First-principles data

PtLi₂In in P4/mmm by MACE-MPA-0 (machine-learned potential) → K_0 61 GPa
Cu₃Sn in P6₃/mmc by HSE06 hybrid DFT (remark: doubtful) → average DOS within approximately ±0.2 eV of the Fermi level 0.193 states/eV per atom